Simulation summary

rev-vdW-DF2 run on (111) face of germanium with one hydrogen atom chemisorbed on each outermost atom, band of the Ge-H stretch of GeH bonded to three Ge (the lower in wavenumber of 2 such; 2 modes per cell) at the reacting site after the step Ge-H* + SiMe3(NMe2) → Ge-SiMe3* + HNMe2, A_cell = 1.2 nm² (remark: the product may have lower forms) finished: mean length of the bonds involved in the stretch = 1.564 Å
r2SCAN ΔSCF on r2SCAN+rVV10 geometries run on bare Ta(110) slab, C atom (bonded to 2 H, C and S) of intact adsorbed EtSH, adsorbed at an areal density of 0.81/nm² (remark: its lab check passed, but had no case like this; at best metastable, as a reacted form is lower) finished: binding energy of the C 1s photoemission line (zero at the Fermi level, calibrated using one measured line) = 284.89 eV
transition-state theory on rev-vdW-DF2//r2SCAN+rVV10 run on Si(110) with a single hydrogen atom chemisorbed on each first-layer silicon atom, etch step H2O2(g) → H2O (near the surface, with no covalent bond to it) + O (on the site's own Si and its neighbour H), with the surface's Si-H (the named bond) parted (the first reaction of H2O2 near the Si-H end group's bond of (*Si)(*SiH)2SiH), 1.25 nm² slab model (remark: r2SCAN+rVV10 missed its lab check on barriers; another bond may react more easily) finished: base-10 logarithm of the reaction rate in s⁻¹ per unoccupied site, starting from the gaseous reactant at 1 Torr and 25 °C = -3.5, base-10 logarithm of the reaction rate in s⁻¹ per unoccupied site, starting from the gaseous reactant at 1 Torr and 250 °C = -0.6, base-10 logarithm of the reaction rate in s⁻¹ per unoccupied site, starting from the gaseous reactant at 1 Torr and 600 °C = 1.2, log10(k/s⁻¹) for barrier crossing from the adsorbed state at 25 °C = 2.6, log10(k/s⁻¹) for barrier crossing from the adsorbed state at 250 °C = 6.6
r2SCAN+rVV10 on rev-vdW-DF2 geometries run on adsorbate-free Nb(110) surface, ordered monolayer of the carboxylic acid C19H38O2 (R-COOH → RCOO* + ½ H2, R = octadecyl), coverage 3.72 molecules nm⁻², 2 per surface cell (remark: this kind of calculation missed its lab check; such changes were mostly too negative; a carboxylate has bent over, and binds through its carbon too) finished: work function difference (coated minus uncoated) = -1.17 eV
PBEsol on HSE06 geometries run on wurtzite GaN (space group P63mc), Mg on Ga's site next to Mg on Ga's site, charge -1, spin 1/2, about Cs symmetry finished: integrated spin density summed over all Ga sites = 0.00 electrons, integrated spin density summed over all Mg sites = 0.02 electrons, integrated spin density summed over all N sites = 0.98 electrons
rev-vdW-DF2 on r2SCAN+rVV10 geometries run on porous organosilicate glass (SiCOH) with a CH3:Si ratio of 2:3 (Si27C18O45H54 model), reaction Si-CH3 + HBr → Si-Br + CH4 of one molecule with one Si-CH3 bond, at one 1.84 Å Si–C linkage selected for a low-energy final state, target Si bonded to 3 O and 1 C, leaving C to 3 H and 1 Si, with Si–C–X angles of 110°, 111° and 111° (remark: barely checked against measurements; the glass is a bond-switching model; probably about 0.2 eV too low, to judge by coupled cluster on molecules) finished: transition state energy E_TS (referenced to the free gas and pristine glass) = 1.48 eV, barrier height from the molecule's lowest-energy configuration adjacent to the bond = 1.70 eV
RPBE on rescaled r2SCAN geometries run on Al2Pt (space group Fm-3m, no. 225), unsupported nanowire of diameter 0.46 nm with its axis along [110], made, 4 atoms per unit cell, composition Al3Pt (remark: this method missed its lab check on elements' work functions) finished: work function Φ = 4.06 eV
DFT (r2SCAN) run on Si dangling bond (backed by three Si) with added H near the interface of HfO2/SiO2 on Si(001), 0.6 Å into the silicon from its upper (001) interface with SiO2 (interface 1) (remark: one site in one model; a lower structure may be missing; the same calculation in HSE06 missed its lab check) finished: E_b (positive if bound) vs. H_i at a depth of 6.5 Å in Si, at E_F = E_v(Si) = 2.14 eV, binding energy E_B (reference: H interstitial 6.5 Å into the Si, E_F = (E_C + E_V)/2 in Si, positive means bound) = 2.52 eV, binding energy with respect to the hydrogen interstitial 6.5 Å deep in the silicon (positive when bound) for a Fermi level at the silicon conduction band edge = 2.32 eV
HSE06 + transition-state theory with r2SCAN prefactors run on interstitially incorporated H in amorphous In–Ga–Sn–Zn–O (atomic ratio In:Ga:Sn:Zn = 2:1:1:2), realization no. 1 of the 145-atom cell (remark: a learned potential made the glass; the activation energy is too high, to judge by measurements on In-Ga-Zn oxides) finished: log₁₀(D / cm² s⁻¹) in charge state +1 at 100 °C = -19.3, log₁₀(D / cm² s⁻¹) in charge state +1 at 200 °C = -15.5, log₁₀(D / cm² s⁻¹) in charge state +1 at 300 °C = -13.0, log₁₀(D / cm² s⁻¹) in charge state +1 at 400 °C = -11.2
HSE06-D3(BJ)//r2SCAN+rVV10 with a CCSD(T) cluster correction run on (101) face of α-cristobalite (SiO2) bearing 4.9 single silanols (≡Si–OH) per square nanometre, reaction O-B(OEt)2* + H2O → O-B(OH)(OEt)* + EtOH (co-reactant's ligand exchange; following O-H* + B(OEt)3 → O-B(OEt)2* + EtOH; the grafted B is bonded to one O of the surface), lateral cell size 1.63 nm² (remark: not checked against measurements) finished: adsorption energy E_ads of the reactant (negative = exothermic) = -0.71 eV, overall reaction energy ΔE (isolated reactants → isolated products) = 0.33 eV, ΔE (separated reactants → adsorbed products, before desorption) = -0.54 eV, E_des of the gas-phase product = 0.86 eV
PW6B95-D3(BJ)//ωB97X-D3(BJ) run on Ni(acac)2 + SiCl4 → Ni(acac)Cl + SiCl3OC(CH3)(CHC(CH3)(O)) (gas phase), acac: acetylacetonate (remark: not checked against measurements; a ground state's spin is unsure) finished: reaction enthalpy ΔH_r (298 K) = 44.2 kJ/mol
r2SCAN+rVV10 run on c-HfO2 (100) slab in vacuum (Fm-3m, 6 cation layers), after adsorption of 2 H2O per 25 Å² on each of the two surfaces (remark: not checked against measurements) finished: ΔE_bulk of the parent phase relative to the m-phase (P21/c) = 203.1 meV per cation
optB88-vdW//rev-vdW-DF2 run on reaction Co(EtCp)2(g) + 2 SiH3N(CH3)2(g) → CoSi2(s) + 2 cyclo[C(CCH2)CHCHCHCH](g) + 2 CH3NCH2(g) + 7 H2(g) (remark: this method missed its lab check, putting depositions too far uphill) finished: ZPE-uncorrected reaction energy (electronic energies only) = 7.16 eV, Δ_rG at 200 °C, p_i = 1 bar for every gas = 0.95 eV, Δ_rG at 300 °C, p_i = 1 bar for every gas = -0.09 eV, Δ_rG at 400 °C, p_i = 1 bar for every gas = -1.15 eV
hybrid DFT (HSE06) run on AlN, Li at the Al position, charge 0, spin 1, about Cs symmetry, nucleus: N with 4 Al at 1.89 Å, 2.9 Å from the atom with the most spin, mean of 5 alike finished: ¹⁴N principal hyperfine coupling constant (smallest in magnitude) = 0.23 MHz, ¹⁴N principal hyperfine coupling constant (middle by magnitude) = 0.25 MHz, A(¹⁴N) principal value (largest in magnitude) = 4.13 MHz, core-polarization contribution to the ¹⁴N isotropic hyperfine coupling constant = -1.20 MHz
HSE06 ΔSCF on r2SCAN geometries run on rutile TiO2 (space group P42/mnm), Al on Ti's site next to Mg on Ti's site, charge -3, atom: Al with 6 O at 1.87 to 1.95 Å, part of the defect (remark: such values missed their lab check, which had only other elements) finished: Al 2p BE shift referenced to the aluminum-on-titanium defect with charge -1 = -0.14 eV
RPBE run on Zn diffusion along the Rh(111)/Ti-terminated TiN(111) coincidence interface, near-coincidence 16:13 cell, rotated through 13.9°, TiN layer under -0.4% and -0.4% in-plane strain (remark: the same calculation in r2SCAN missed its lab check; an idealized interface; metastable, as the host can rebuild around the defect) finished: diffusion activation energy along [-101], including any defect formation = 2.96 eV, diffusion activation energy along [1-21], including any defect formation = 2.96 eV, activation energy difference relative to bulk diffusion, along the easiest direction = -0.28 eV, difference between grain-boundary and bulk activation energies plus segregation energy (lowest-barrier direction) = -0.43 eV
r2SCAN+rVV10 run on amorphous phase of Ga2O3, one N2 molecule, most stable site in a single supercell, center 2.12 Å from the nearest unperturbed host atom, shortest guest–host distance d(N–O) = 2.47 Å, static (remark: a learned potential made the glass) finished: highest harmonic frequency from the guest-only partial Hessian = 2470 cm⁻¹, 2nd highest harmonic frequency of the guest (host atoms fixed) = 290 cm⁻¹, 3rd highest harmonic frequency from the guest-only partial Hessian = 250 cm⁻¹, 4th highest harmonic vibrational wavenumber of the guest in the rigid glass = 240 cm⁻¹, 5th highest harmonic vibrational wavenumber of the guest in the rigid glass = 170 cm⁻¹, 6th highest harmonic vibrational wavenumber of the guest in the rigid glass = 130 cm⁻¹
DFT (PBEsol) run on rock salt ZnO with Zr on 4.17% of the cation sites and compensating vacancies on 4.17% of the cation sites, stress-free, one quasi-random Zn44Zr2O48 cell (remark: the same calculation in r2SCAN+rVV10 missed its lab check) finished: ΔE relative to wurtzite = 142.5 meV per formula unit
rev-vdW-DF2 run on Si3H8* → SiH3SiH2* + SiH3* on I-precovered, Si-terminated TaSi2(10-12) (6.5 I/nm²), lateral cell area: 1.53 nm² (remark: not checked against measurements; the surface itself rearranges; an adsorbed state may be short-lived; it may split as it lands; the layer rearranges into a higher form than its reference, and a lower one may exist; the search may have missed a lower arrangement of the layer) finished: reaction energy with each species adsorbed separately = 1.46 eV
ωB97X-D3(BJ) run on the gas-phase protolysis ZnCl2 + (CH3)2NNH2 → Zn(CH3N(CH3)NH)Cl + HCl finished: S(products) − S(reactants) at 298 K and 1 bar = -2.1 J/(mol K), zero-point vibrational energy contribution to the heat of reaction = -15.1 kJ/mol
HISS run on oxygen-vacancy–nitrogen complex near the interface of o-Hf0.5Zr0.5O2(100) grown on a-Al2O3, a-Al2O3 side of interface 1, d = 0.0 Å (remark: one site in one model; the same calculation in HSE06 missed its lab check) finished: thermodynamic transition level (+2/+1) with respect to the valence band maximum of orthorhombic Hf0.5Zr0.5O2 = 2.52 eV, thermodynamic transition level (+1/0) with respect to the valence band maximum of orthorhombic Hf0.5Zr0.5O2 = 2.89 eV, thermodynamic transition level (0/-1) with respect to the valence band maximum of orthorhombic Hf0.5Zr0.5O2 = 3.18 eV
PBEsol on rescaled r2SCAN geometries run on Al (space group Fm-3m), W-O pair (W on Al's site and interstitial O), 108-site supercell, 4.31 Å apart, sharing 1 host neighbour, O beside 4 Al (remark: not checked against measurements; may not be converged with the k-mesh) finished: binding energy E_b (positive values indicate an attractive interaction) = 0.043 eV
hybrid DFT (HSE06) run on α-quartz GeO2 (space group P3121), F on O's site next to F on O's site, charge +1, spin 1/2, about C1 symmetry, nucleus: O with 2 Ge at 1.74 to 1.76 Å, 3.07 Å from the atom with the most spin (remark: this charge is never the stable one) finished: ¹⁷O HFC principal value A_ii (lowest in magnitude) = -13.0 MHz, intermediate-magnitude principal value of the ¹⁷O hyperfine tensor = -13.2 MHz, ¹⁷O HFC principal value A_ii (greatest in magnitude) = -22.0 MHz, core spin-polarisation contribution to A_iso(¹⁷O) = 1.95 MHz
rev-vdW-DF2 run on (CH3)3CNH2 adsorbed on the (111) face of rhodium with an existing adlayer of 1.9 acac/nm², 1.57 nm² cell, acac: acetylacetonate (remark: this method missed its lab check on clean surfaces; the clean surface's cell may differ in width) finished: E_ads − E_ads(clean surface), positive if weaker = 0.05 eV
transition-state theory with Eckart tunneling on PBE0-D3(BJ)//ωB97X-D3(BJ) run on vapor-phase abstraction reaction of SiH2I2 with bromine atoms producing SiHI2 and HBr (remark: overstated, as the saddle lies below the reactants) finished: log₁₀[k_∞(100 °C)/(cm³ molec⁻¹ s⁻¹)] = -9.6, log₁₀[k_∞(200 °C)/(cm³ molec⁻¹ s⁻¹)] = -9.5, log₁₀[k_∞(300 °C)/(cm³ molec⁻¹ s⁻¹)] = -9.5, log₁₀[k_∞(400 °C)/(cm³ molec⁻¹ s⁻¹)] = -9.5
DD-PBE0 on HSE06 geometries run on 4H-CSi (space group P63mc, no. 186), complex formed by antisite C on the Si sublattice and F at the C position, 4H polytype, charge 0, spin 1/2, on the hexagonal site of Si and the quasi-cubic site of C, about Cs symmetry, nucleus: F with 1 Si at 1.62 Å, part of the defect, 2.4 Å from the atom with the most spin finished: isotropic ¹⁹F hyperfine coupling constant = 49.2 MHz, ¹⁹F dipolar hyperfine coupling T (A∥ = A_iso + 2T) = 13.5 MHz, Voronoi spin population of the atom = 0.014 electrons
RPBE run on interstitial B at the coincidence interface of Al-terminated θ-CuAl2(001) with N-terminated WC-type TaN(0001), one solute atom per 1.08 nm², matched at 3:15 surface cells, rotated by 15°, TaN strained by 0.1% and -3.7% (remark: the same calculation in r2SCAN missed its lab check; an idealized interface, with no sites tried inside the TaN; may depend strongly on the coverage; the conductor would break within itself first; the fracture surfaces are metastable) finished: ΔW_sep per solute atom (Rice-Wang), solute on the TaN fracture surface, negative for embrittlement = -1.92 eV
LAK on r2SCAN geometries run on amorphous phase of In-Ga-Zn-O with 1:4:1 cation stoichiometry, O atom (bonded to 1 In, 2 Ga and 1 Zn at 1.89 to 2.20 Å), quenched structure 3, no defects (remark: such values missed their lab check; a learned potential made the glass) finished: C_Q(¹⁷O) = 2.09 MHz
DD-RSH-CAM run on B-Nb2O5, H interstitial defect (remark: a lower state may be missing; not checked against measurements) finished: transition level ε(+/0) measured down from the CBM = 0.74 eV, transition level ε(0/−) measured down from the CBM = 0.19 eV
RPBE on r2SCAN geometries run on initially clean Mo(100) surface with S at a coverage of 15.2 × 10¹⁴ cm⁻², recoil ejection of S from the surface, primary knock-on atom S in the topmost position, 3 S–Mo bonds to the slab, directed along the normal toward vacuum, 0.79 nm² cell, 0 K (remark: the same calculation in r2SCAN missed its lab check on differences between elements' cohesive energies) finished: single-point removal energy of neutral S with no geometry optimization = 5.41 eV
LAK on r2SCAN geometries run on amorphous indium-zinc oxide (1:2 In:Zn), Zn atom (bonded to 4 O at 1.94 to 2.04 Å), quenched structure 6, no defects (remark: such values missed their lab check; a learned potential made the glass; the sign means little, as η is near 1) finished: ⁶⁷Zn quadrupolar coupling constant C_Q = 19.4 MHz
r2SCAN ΔSCF on r2SCAN+rVV10 geometries run on bixbyite (Ia-3) In2O3 with a hydroxylated (111) face carrying bridging OH at an areal density of 3.4 nm⁻², surface In atom (bonded to 5 O; 1.4 Å below the adsorbate-free surface's top heavy atom) beside the adsorbed product of the step O-InMe2* + O3 → O-InMe(CH2-OOOH)* (earlier: InMe3 binds at O-H and loses Me as CH4), adsorbed at an areal density of 0.56/nm² (remark: its lab check passed, but had no case like this; the product may have lower forms) finished: XPS chemical shift of In 3d5/2 from the substrate component = 0.41 eV, In 3d5/2 core-level shift excluding final-state screening, relative to the same line of the substrate = 0.35 eV, In 3d5/2 final-state shift vs. the substrate line = 0.06 eV